DFT results

When AuCa6Pd5 [Immm, orthorhombic] is calculated with DFT (r2SCAN), the L* (CIELAB colour) is 85, the redness (a*) is 1, the color parameter b* is 13 and the chroma C* is 13.

When Zr8C3ON3 [R-3m] is calculated with DFT (r2SCAN), the L* (CIELAB colour) is 77, the redness (a*) is 1, the color parameter b* is 23 and the chroma C* is 23.

When Ge2RhTi3 [Immm, orthorhombic] is calculated with DFT (r2SCAN), the L* (CIELAB colour) is 77, the redness (a*) is 3, the color parameter b* is 4 and the chroma C* is 5.

When AuGeHo [P6_3mc, hexagonal] is calculated with DFT (r2SCAN), the L* (CIELAB colour) is 82, the redness (a*) is -3, the color parameter b* is -1 and the chroma C* is 4.

When Mn2P2Y [I4/mmm, tetragonal] is calculated with DFT (r2SCAN), the L* (CIELAB colour) is 74, the redness (a*) is 2, the color parameter b* is 2 and the chroma C* is 3.

We ran DFT (r2SCAN) on Ca3CuZn [C2/m, monoclinic] and found that its L* (CIELAB colour) is 88, its redness (a*) is 0.00, its color parameter b* is 13 and its chroma C* is 13.

We ran DFT (r2SCAN) on TiTcBe4 [F-43m] and found that its L* (CIELAB colour) is 81, its redness (a*) is 1, its color parameter b* is 1 and its chroma C* is 1.

When GeLa2P [Cmcm, orthorhombic] is calculated with r2SCAN+rVV10, the L* (CIELAB colour) is 67, the redness (a*) is -1, the color parameter b* is -1 and the chroma C* is 1.

When CaYCu10 [Pmmm] is calculated with DFT (r2SCAN), the L* (CIELAB colour) is 83, the redness (a*) is 2, the color parameter b* is 7 and the chroma C* is 8.

When Y3AgIn2 [P4/mmm] is calculated with DFT (r2SCAN), the L* (CIELAB colour) is 80, the redness (a*) is 0.00, the color parameter b* is -1 and the chroma C* is 1.

When BaCuGa6 [P4/mmm, tetragonal] is calculated with DFT (r2SCAN), the L* (CIELAB colour) is 80, the redness (a*) is 0.00, the color parameter b* is -3 and the chroma C* is 3.

We ran DFT (r2SCAN) on Mg2Rh2Ti [Cmmm, orthorhombic] and found that its L* (CIELAB colour) is 78, its redness (a*) is 1, its color parameter b* is 0.00 and its chroma C* is 1.